DFT results

We ran MACE-MPA-0 (machine-learned potential) on rock salt bismuth monoselenide (remark: doubtful: it includes the strain energy of another functional's geometry) and found that its energy relative to the P-3m1 structure is 154.2 meV/atom.
We ran MACE-MPA-0 (machine-learned potential) on lanthanum sesquioxide in P6/mmm (P6̄2m starting geometry) and found that its energy relative to the P-3m1 structure is 239.0 meV/atom.
When LiSbS2 in P4/mmm is calculated with PET-MAD-S 1.6+D3(BJ) (machine-learned potential), the energy relative to the P-3m1 structure is 2.60 meV/atom.
We ran WC on intermetallic MoIr in Pm3̄m (remark: doubtful: it includes the strain energy of another functional's geometry) and found that its energy relative to the P-3m1 structure is 237.9 meV/atom.
When SiSn in F-43m is calculated with PBEsol, the energy relative to the P-3m1 structure is -87.67 meV/atom.
We ran PBE+D3(BJ) on beta-copper monoiodide in P6₃mc and found that its energy relative to the P-3m1 structure is 18.14 meV/atom.
We ran PET-OMat-S (machine-learned potential) on HgZnSe2 in C2/m (remark: doubtful: it includes the strain energy of another functional's geometry) and found that its energy relative to the P-3m1 structure is 92.23 meV/atom.
We ran vdW-DF-cx on sodium nickel oxide (Na₂NiO₂) in Cmc2₁ and found that its energy relative to the P-3m1 structure is -304.8 meV/atom.
When SbTe in P63/mmc (started as NiAs type) is calculated with PBE (remark: doubtful: it includes the strain energy of another functional's geometry), the energy relative to the P-3m1 structure is 205.2 meV/atom.